At the r²SCAN level, an iron-on-molybdenum substitution in wolframite-type magnesium molybdate (1 in 4) shows a unit cell dimension a of 4.671 angstrom, a b of 5.596 angstrom, a unit-cell edge length c of 4.882 angstrom and a relative change in mean atomic volume of -2.302 %.

According to r2SCAN-L, a (100)-oriented MgZr2In surface (#139) (10.9 Å film) (remark: doubtful: it includes the strain energy of another functional's geometry) has a surface energy σ of 1.39 J m-2.

According to HSE, V8N (P42/mnm) has a theoretical energy gap of 0.00 eV.

At the HSE level, the neutral platinum vacancy in Zr2PtGe2 (#127) (30-atom cell, from the pure elements) (remark: doubtful: it includes the strain energy of another functional's geometry) shows a formation energy of 2.92 eV.

According to r²SCAN, a (110)-oriented Co3Pt4Cu surface (#123) (9.5 Å film) has an electronic DOS in a window of about ±0.2 eV centered on the Fermi energy of 0.719 states/eV per atom, a spin polarisation near the Fermi level of -52.56 % and a maximum site-projected spin moment of 2.262 μ_B.

According to r²SCAN, Li6VSbO8 (P2) has a mixing energy relative to Li3VO4 and Li3SbO4 in the P2/c structure of 7.632 meV atom⁻¹.

At the LDA level, a (010)-oriented VTaO4 surface (#14) (9.4 Å film) shows an electronic DOS in a window of about ±0.2 eV centered on the Fermi energy of 0.463 states/eV per atom, a spin polarisation near the Fermi level of 97.03 % and a maximum site-projected spin moment of 1.837 μ_B.

At the HSE level, SnPt11Al4 (#6) (close pair) (remark: doubtful: it includes the strain energy of another functional's geometry) shows an E_int of the pair (< 0 for attraction) of 0.872 eV.

According to OFR2, the (11-20) surface of BaPdAgZn (R3m) (11.2 Å film) has an electronic DOS in a window of about ±0.2 eV centered on the Fermi energy of 0.469 states/eV per atom.

At the r²SCAN level, an aluminum-on-cobalt substitution (6-fold site) in Hf4Co7Si6 (#229) (1 in 14) shows an electronic DOS in a window of about ±0.4 eV centered on the Fermi energy of 0.563 states/eV per atom.

At the HSE level, a (110)-oriented PdAuIn2 surface (#123) (9.4 Å film) (remark: doubtful: the k-mesh, or the interpolation on it, may be too coarse) shows a WF of 4.43 eV.

At the r²SCAN level, a neutral As vacancy in CsNaPtAs2 (C2/c) (30-atom cell) shows an average outward breathing displacement of the defect's nearest neighbours of -0.032 angstrom and a max. displacement of host atoms of 0.317 angstrom.